Computed values

In experiments on Na2MoO4 (Fd-3m), the density is 3.5 g/cm³. With DFT (PBEsol), we obtain for Na2MoO4 [C2/m] a ρ_calc of 3.39 g/cc.
With r2SCAN meta-GGA, we obtain for K7Bi9O24 [Pm] (no spin) a ρ_calc of 7.10 g/cc, an energy of cohesion of 3.63 eV atom⁻¹ and a total DOS at the Fermi energy of 0.059 per eV per atom.